orthorhombic Hf4 N2 Ti1 Zr1 (Cmmm, orthorhombic), 1/1 superlattice by DFT-PBEsol => density of states within about 0.4 eV of the Fermi level 0.597 states/eV per atom
tetragonal Ge1 Si1 Ta1 V2 Zr1 (P4mm, tetragonal), 1/1 superlattice by DFT (r2SCAN) => density of states within about 0.4 eV of the Fermi level 0.436 states/eV per atom
tetragonal Pb1 Pd1 Pt1 Yb1 (P4/mmm, tetragonal), 3/3 superlattice by TASK => density of states within about 0.4 eV of the Fermi level 0.413 states/eV per atom
tetragonal Ga1 Ni1 Pt2 (I4/mmm, tetragonal) by optB88-vdW => density of states within about 0.4 eV of the Fermi level 1.000 states/eV per atom, spin polarisation near the Fermi level -20.14 %, largest spin moment on one atom 0.266 μB
tetragonal Ag1 Co2 (I4/mmm, tetragonal) by DFT (r2SCAN) => density of states within about 0.4 eV of the Fermi level 0.714 states/eV per atom, spin polarisation near the Fermi level -63.02 %, largest spin moment on one atom 1.912 μB
Cr3Sn (P63/mmc) by MGGAC => density of states within about 0.4 eV of the Fermi level 0.780 states/eV per atom
α′-Ag3In (Pm-3m, cubic) by DFT (r2SCAN) => density of states within about 0.4 eV of the Fermi level 0.289 states/eV per atom
orthorhombic Se1 Sn6 Te1 (Pmmm, orthorhombic), 1/1 superlattice by PBEsol+D3(BJ)+SOC (remark: doubtful) => density of states within about 0.4 eV of the Fermi level 0.466 states/eV per atom
monoclinic Si2 Ta1 Ti1 (P21/m, monoclinic), 4/4 superlattice by DFT (r2SCAN) => density of states within about 0.4 eV of the Fermi level 0.472 states/eV per atom
hexagonal Al1 Au4 Ga1 Mg2 (P-6m2, hexagonal), 2/2 superlattice by DFT-PBEsol (remark: doubtful: differences from other cells or methods may come from unequal k-meshes, smearings or other settings) => density of states within about 0.4 eV of the Fermi level 0.218 states/eV per atom
Ni2ZnHgGa2 (Pmmm), 1 + 1 superlattice by SCAN+rVV10 (remark: doubtful: the average over energy may be far from the value at the Fermi level itself, and can even change the other way) => density of states within about 0.4 eV of the Fermi level 0.375 states/eV per atom
BaSr3In4As2P2 (Cm), 2 + 2 superlattice by DFT-PBEsol (remark: doubtful) => density of states within about 0.4 eV of the Fermi level 0.317 states/eV per atom
hexagonal Al1 B4 Mg1 (P6/mmm, hexagonal), 2/2 superlattice by DFT (LDA) => density of states within about 0.4 eV of the Fermi level 0.111 states/eV per atom
ZrTa2MoS8 (Cm) by optPBE-vdW => density of states within about 0.4 eV of the Fermi level 0.525 states/eV per atom
trigonal Te2 V1 (P-3m1, trigonal) by SCAN+rVV10 => density of states within about 0.4 eV of the Fermi level 0.673 states/eV per atom, spin polarisation near the Fermi level 73.60 %, largest spin moment on one atom 1.691 μB
tetragonal Cu1 Ir2 Zr1 (P4/mmm, tetragonal) by DFT (r2SCAN) (remark: doubtful: the average over energy may be far from the value at the Fermi level itself, and can even change the other way) => density of states within about 0.4 eV of the Fermi level 0.706 states/eV per atom
Co2AgAl (P4/mmm) by MS0 => density of states within about 0.4 eV of the Fermi level 0.582 states/eV per atom, spin polarisation near the Fermi level -48.05 %, largest spin moment on one atom 1.422 μB
orthorhombic Ir2 Ta1 (Cmmm, orthorhombic) by SG4 => density of states within about 0.4 eV of the Fermi level 0.499 states/eV per atom
tetragonal Mn1 Rh2 V1 (P4/mmm, tetragonal), 1/1 superlattice by PBEsol+SOC (remark: not the ground state) => density of states within about 0.4 eV of the Fermi level 1.188 states/eV per atom, largest spin moment on one atom 3.181 μB, largest orbital moment on one atom, in size 0.011 μB
MnP-type PdGe (Pnma, orthorhombic) by hybrid DFT (HSE06) => density of states within about 0.4 eV of the Fermi level 0.215 states/eV per atom
1T-TaS2 by DFT (LDA) => density of states within about 0.4 eV of the Fermi level 0.433 states/eV per atom
orthorhombic Ge1 La2 P1 Te2 Y2 (Cmmm, orthorhombic), 1/1 superlattice by DFT (LDA) => density of states within about 0.4 eV of the Fermi level 0.342 states/eV per atom
monoclinic Co4 Ir2 Mo1 Nb1 (C2, monoclinic), 2/2 superlattice by BEEF-vdW => density of states within about 0.4 eV of the Fermi level 0.858 states/eV per atom, spin polarisation near the Fermi level -12.61 %, largest spin moment on one atom 0.903 μB
Co4Pt2Al3Ga3 (Pmmm), 2 + 2 superlattice by DFT-PBEsol => density of states within about 0.4 eV of the Fermi level 0.417 states/eV per atom
Zr8TeSe2S (Cm), 1 + 1 superlattice by GFN1-xTB (tight binding) => density of states within about 0.4 eV of the Fermi level 4.231 states/eV per atom
Ta2Pd5Ir5 (P2/c), 2 + 2 superlattice by DFT-PBEsol => density of states within about 0.4 eV of the Fermi level 0.729 states/eV per atom
tetragonal Co2 Mg1 Ni2 Zr1 (P-4m2, tetragonal), 2/2 superlattice by DFT-PBEsol => density of states within about 0.4 eV of the Fermi level 0.958 states/eV per atom, spin polarisation near the Fermi level -24.05 %, largest spin moment on one atom 0.751 μB, magnetocrystalline anisotropy (positive for an easy axis) -0.021 meV/atom, magnetocrystalline anisotropy per volume (positive for an easy axis) -0.268 MJ/m³, orbital moment of the most magnetic element 0.050 μB
monoclinic B1 C1 W1 (P2/m, monoclinic), 1/1 superlattice by hybrid DFT (HSE06) => density of states within about 0.4 eV of the Fermi level 0.244 states/eV per atom
PdCuTe4 (P2/m) by hybrid DFT (HSE06) => density of states within about 0.4 eV of the Fermi level 0.419 states/eV per atom
LaAlY2Ag4 (P4/mmm), 1 + 1 superlattice by DFT-PBEsol => density of states within about 0.4 eV of the Fermi level 0.737 states/eV per atom
orthorhombic Ge1 Ni1 Ru1 Si1 Sr1 (Imm2, orthorhombic), 1/1 superlattice by TPSS => density of states within about 0.4 eV of the Fermi level 0.428 states/eV per atom
monoclinic Hf8 Mo1 V1 (P2/m, monoclinic), 1/1 superlattice by AM05 => density of states within about 0.4 eV of the Fermi level 1.123 states/eV per atom, spin polarisation near the Fermi level -9.32 %, largest spin moment on one atom 1.406 μB